Q: What does ωB97X-D3(BJ) give for the gas-phase TiH3F + SiH4 ligand-exchange product complex before dissociation into TiH4 and SiH3F (calculated as a singlet)?
A: The r(Si–F) for the bond made in the reaction is 1.61 Å and the Mayer bond index of the Si-F bond that the reaction creates is 1.09.

Q: What does ωB97X-D3(BJ) give for the first-order saddle point on the gas-phase protolysis pathway from SiF4 + H2O2 to SiF3OOH + HF (singlet PES)?
A: The breaking Si–F bond length is 1.90 Å, the MBO of the breaking Si–F bond is 0.62, the breaking H–O bond length is 1.20 Å, the MBO of the breaking H–O bond is 0.48, the interatomic distance R(Si-O) of the incipient bond is 1.79 Å and the MBO(Si···O) for the bond being formed is 0.86.

Task: estimate the ωB97X-D3(BJ) result for the product complex of the gas-phase ligand exchange RhF6 + SiH3N(CH3)2 → Rh(N(CH3)2)F5 + SiH3F (quartet state).
Answer: r(Si–F) for the bond made in the reaction 1.62 Å and Mayer bond index of the Si-F bond that the reaction creates 0.98

Q: What does B3LYP-D4/C-PCM give for the first intermediate in the aqueous cleavage of the Si-Si bond of SiH2(OH)-Si(SiH3)2GeH3 (a cluster model of SiGe) by HF2⁻ (3 further explicit waters, etchant at 1 mol/L, associative path; at this point: adduct)?
A: The interatomic distance between Si and F in the new bond is 1.857 Å and the entering group–reaction centre–leaving group bond angle is 89 deg.